Pt12Co2Ni (I4/m, no. 87)
functional: GGA-PBEsol
magnetic moment: 0.5 μB per atom

MnAuO3 (P21/m, no. 11), (100)-oriented surface, 17.8 Å thin film
functional: r2SCAN+rVV10
remark: not the ground state
magnetic moment: 0.7 μB per atom

Li2MnTeO6 (C2)
functional: HISS
magnetic moment: 0.3 μB per atom

ScFeC2 (P4/nmm, no. 129), (100)-oriented surface, 5.0 Å thin film
functional: GGA-PBEsol
magnetic moment: 0.4 μB per atom

Mn4Co3Ni (P4/mmm, no. 123)
functional: HSE
magnetic moment: 2.5 μB per atom

MoBr4 (molybdenum(IV) bromide) (C2/m, no. 12)
functional: r2SCAN+rVV10
magnetic moment: 0.2 μB per atom

Mn6CN2 (P-31m), (11-20) surface, 4.7 Å film
functional: HSE
magnetic moment: 2.3 μB per atom

U3O8 (P-31m)
functional: vdW-DF-cx+U+SOC
magnetic moment: 0.1 μB per atom